1. InP3O9 [Cc]: DFT-PBE electron band mass 0.62 m_0
2. CdCl2 [R-3m], sheet, 1 layer: DFT (LDA) electron band mass 0.45 m_0
3. 1T-GeI2: rSCAN electron band mass 0.30 m_0
4. rhombohedral YGaAl2O6 [R32]: DFT (LDA) electron band mass 0.37 m_0
5. orthorhombic Ca4BiSbO [Cmcm]: DFT-r2SCAN electron band mass 0.24 m_0
6. rhombohedral SrCaCl4 [R-3m]: rev-vdW-DF2 electron band mass 0.37 m_0
7. rhombohedral ScInAlGaO6 [R3]: DFT-PBEsol electron band mass 0.33 m_0
8. monoclinic ScAlN2 [Cm]: DFT-PBEsol electron band mass 0.34 m_0
9. Cs2H4AsPO8 [Pm]: r2SCAN+D3(BJ) electron band mass 0.56 m_0
10. monoclinic Al3InBP5 [Cm]: DFT-r2SCAN electron band mass 0.43 m_0
11. Ge4HfSn2SiO16 [P1]: DFT-r2SCAN electron band mass 0.57 m_0
12. monoclinic ZnCd2WN4 [Pc]: DFT (LDA) electron band mass 0.79 m_0